DFT results

Ca₄AuCu₃ (Pmm2, no. 25) / PET-OMat-S (machine-learned potential) / shear modulus (VRH average): 19.14 GPa / Young's modulus E in the Hill approximation: 49.50 GPa / Poisson's ratio from the Hill-averaged bulk and shear moduli: 0.293 / polycrystalline longitudinal sound velocity: 3.738 km/s / v_t (polycrystal): 2.022 km/s / Debye temperature from elastic wave velocities: 232.0 K